First-principles data

Boltzmann equation in r2SCAN predicts that Ca₃IrO₆ (R3̄, #148) (remark: without scattering by spins) has a lattice thermal conductivity anisotropy ratio κ_max/κ_min at 300 K (BTE, r2SCAN) of 1.09, a lattice contribution to the thermal conductivity along the least conducting axis at 300 K, calculated by solving the BTE with the r²SCAN functional of 7.08 W/mK and an average lattice thermal conductivity at 300 K (r2SCAN) of 7.5 W/mK.